[PBEsol] orthorhombic Al₂NP in Pmc2₁, orthorhombic: harmonic mean of the directional hole effective masses = 0.439 m_e, polycrystalline shear modulus in the Voigt-Reuss-Hill approximation = 63.83 GPa, Young's modulus E in the Hill approximation = 164.2 GPa, Hill-averaged Poisson ratio = 0.286, estimated Vickers hardness (empirical correlation) = 9.638 GPa
[r2SCAN] tetragonal HfCo₂Au in P4/mmm, tetragonal: density of states within about 0.4 eV of the Fermi energy = 0.408 states/eV per atom, spin polarization near EF = -48.20 %, largest atomic spin magnetic moment = 0.787 μB
[PBEsol] orthorhombic BaLaNaS₃ in Cmcm, orthorhombic: volume per atom = 26.3 Å³/atom
[vdW-DF3-opt2] Hf2Zn3Ga in Pmm2 (remark: doubtful: it includes the strain energy of another functional's geometry): formation enthalpy = -0.33 eV/atom
[PET-OMat-S (machine-learned potential)] rhombohedral CaPd₂Sn in R-3m, rhombohedral, +4.5% uniaxial deformation along [1-100]: strain energy = 13.10 meV/atom, tension-positive uniaxial stress = 4.056 GPa
[MACE-MPA-0 (machine-learned potential)] tetragonal AgHfPd₂ in P4/mmm, tetragonal: formation enthalpy = -0.56 eV/atom
[LDA] tetragonal Be₂CuInTe₄ in I-42m, tetragonal: volume per atom = 24.9 Å³/atom
[PBEsol] NiAs-type BaO in P63/mmc, -2% biaxial strain in the (11-20) plane: volume per atom = 19.5 Å³/atom
[HSE06] trigonal V₂O in P-3m1, trigonal: softest optical mode frequency at q = 0 (negative if unstable) = 46.46 cm^-1
[PET-MAD-S 1.6 (machine-learned potential)] tetragonal ordered Sc₀.₅Al₀.₅N in P-4m2, tetragonal, pressurized to 1.5 GPa: κl,avg (300 K) = 92.01 W/m·K, κL perpendicular to c at 300 K = 103.8 W/m·K, c-axis lattice thermal conductivity at 300 K = 68.45 W/m·K, κl,avg (300 K, no isotope scattering) = 92.08 W/m·K
[PBEsol] tetragonal Li₄OI₂ in I4/mmm, tetragonal: calculated electronic band gap = 4.18 eV
[PBEsol0] monoclinic ordered Ba₂ZnSb₁.₅P₀.₅ in Cm, monoclinic, using the Ba₄Zn₂As₃P cell parameters: calculated direct band gap = 1.405 eV
[r2SCAN] cubic NaLaAuAs in F-43m, cubic: harmonic mean of the directional hole effective masses = 0.491 m_e
[PET-MAD-S 1.6 (machine-learned potential)] rhombohedral Mg₇Se₃Te₄ in R3m, rhombohedral: softest optical mode frequency at q = 0 (negative if unstable) = 21.51 cm^-1
[PET-MAD-S 1.6+D3(BJ) (machine-learned potential)] trigonal RaMgPH in P3m1, trigonal, under biaxial strain of -1% in the (0001) plane: volume per atom = 23.0 Å³/atom
[PET-OMAD-S (machine-learned potential)] BaScCuTe3 in Cmcm (remark: without LO-TO splitting): highest-frequency Γ mode without LO–TO splitting = 213 cm^-1
[EV93] tetragonal La₂TaVO₈ in I-4m2, tetragonal: average ε∞ = 3.867, long-wavelength refractive index n∞ averaged over polarisation directions = 1.967, birefringence n∥ − n⊥ relative to the optic axis = 0.180
[HSE06] orthorhombic NiAuIn in Imma, orthorhombic, +3% uniaxial deformation along [010]: volume per atom = 18.6 Å³/atom
[HSE06] InAl2As2Sb in Cm: harmonic mean of the directional hole effective masses = 0.188 m_e
[DD-RSH-CAM] orthorhombic Mg₃V₂O₈ in Cmce, orthorhombic, under biaxial strain of -1% in the (001) plane: calculated direct band gap = 7.025 eV; vs lab value: unstrained Mg3V2O8 (Cmce): optical gap 3.85 eV (fundamental absorption boundary, optical absorption)
[PET-MAD-S 1.6 (machine-learned potential)] cubic AgPtSb in F-43m, cubic: volume per atom = 21.0 Å³/atom
[HSE06] MgCuPdAu in Pmmm: softest optical mode frequency at q = 0 (negative if unstable) = 111.2 cm^-1
[HSE03] B3Al2As4Sb in R3m: electron band mass = 0.23 m_e
[HSE03] TiV4W in F-43m: volume per atom = 14.1 Å³/atom